According to ωB97M-V/C-PCM//B3LYP-D4, the aqueous cleavage of the Ti-N bond of Ti(OOH)(OH)2-NHTi(OH)3 (a cluster model of titanium nitride in peroxide) by H2O2 (keeping its O-O bond) (3 further explicit waters, etchant at 1 mol/L, a path on which the metal first binds the new group) (remark: this method missed its lab check; in ωB97M-V/SMD it lies below a neighboring minimum, so is no barrier from that side; includes the metal's uptake of water; the metal may hold too few waters; forms with a further bridge, which can be much lower, were left out) has a G(TS2) − G(separated reactants) for H transfer at 25 °C of -7.7 kJ/mol.
According to r2SCAN+rVV10 on rescaled rev-vdW-DF2 geometries, Ir on one Ti site 2.2 Å below the TiN(100) surface (remark: the same calculation in rev-vdW-DF2 missed its lab check on pure metals) has a substitution energy of Ir for Ti relative to bulk Ir and bulk Ti of 6.64 eV and a segregation energy ΔE_seg referenced to a like site 4.2 Å beneath the surface (negative values favour this site) of -0.43 eV.
At the DFT (r2SCAN) level, interstitial F in amorphous In-Zn-O with an In/Zn atomic ratio of 2/1 (site where it relaxes to a fluoride ion in the -1 charge state, F coordinated to two Zn (1.91, 2.22 Å) and one In (2.37 Å), Fermi level at the CBM, referenced to ½F2) (remark: a learned potential made the glass; not checked against measurements; one site in one model; includes a lasting rearrangement of the glass) shows an E_f (q = -1) of -2.90 eV.
At the ωB97X-D3(BJ) level, the TS for ligand exchange between Ta(CH3)3Cl2 and SiH3N(CH3)2 in the gas phase giving Ta(N(CH3)2)(CH3)2Cl2 + SiH3CH3 (singlet pathway) shows a bond-breaking Ta···C distance of 2.41 Å, a MBO of the breaking Ta–C bond of 0.52, a bond-breaking Si···N distance of 1.87 Å, a MBO of the breaking Si–N bond of 0.75, a forming Ta–N bond length of 2.23 Å and a forming-bond Ta-N Mayer BO of 0.56.
According to r2SCAN+rVV10 in VASP, a 4-atom Pd cluster on monolayer 1T-PtSe2 (lowest form found, unreacted with the surface) (remark: this method missed its lab check) has a binding energy per atom relative to free atoms (positive = bound) of 3.01 eV.
According to ωB97M-V//ωB97X-D3(BJ), the gas-phase dissociative electron attachment e⁻ + PMe2(NEtMe) → PMe2⁻ + NEtMe (remark: not checked against measurements) has a thermochemical threshold at 0 K of 2.36 eV.
At the HSE06 on r2SCAN geometries level, an O atom (bonded to 2 In and 2 Zn; 3.27 Å from the defect) at an O vacancy holding two H (charge 0; as two H on metals; the missing O was bonded to 1 In, 1 Ga and 2 Zn; nearest metals In at 2.1 Å, Zn at 2.1 Å, Zn at 2.1 Å, Ga at 2.5 Å and Zn at 3.4 Å) in amorphous 1:1:2 indium-gallium-zinc oxide (remark: such values missed their lab check; a learned potential made the glass) shows a nuclear quadrupole coupling constant C_Q of ¹⁷O of -0.86 MHz.
According to rev-vdW-DF2//r2SCAN+rVV10, the ligand transfer O* + WOF4 → O-WOF3* + F*, which hands F to a top Hf atom (originally bonded to 6 O) on adsorbate-free m-HfO2(-111) (A = 1.31 nm² per surface cell) (remark: not checked against measurements; the ligand ends on another atom) has a ΔE (separated reactants → product, best site) of -2.60 eV.